Simulation summary

Calculations on C trapped at a vacancy in Os (P63/mmc) (vacancies in equilibrium, under 1 bar each of CH4 and H2, if no compound forms) with r²SCAN+rVV10 on rescaled r²SCAN geometries (remark: not checked against measurements) yield a log10 of the equilibrium concentration of dissolved C in atoms per host atom at 100 °C of -70.3, a log10 of the equilibrium concentration of dissolved C in atoms per host atom at 400 °C of -36.3 and a log10 of the equilibrium concentration of dissolved C in atoms per host atom at 800 °C of -20.2.
With PBEsol on rescaled r²SCAN geometries, we obtain for interstitial C (C<sub>i</sub>) in Nb<sub>2</sub>N (niobium nitride) (P-31m) (C on the N site with the host atom pushed off it, p(CH<sub>4</sub>) = p(H<sub>2</sub>) = 1 bar, assuming no compound formation) (remark: not checked against measurements; the lowest interstitial has a host atom off its site, which may take a high barrier to reach; in the undisturbed crystal it would dissolve less, bind to vacancies more strongly and perhaps move faster; beyond the dilute limit, so only a formal value) a log10 of the equilibrium concentration of dissolved C in atoms per host atom at 100 °C of -0.3, a log10 of the equilibrium concentration of dissolved C in atoms per host atom at 400 °C of 2.3 and a log10 of the equilibrium concentration of dissolved C in atoms per host atom at 800 °C of 3.7.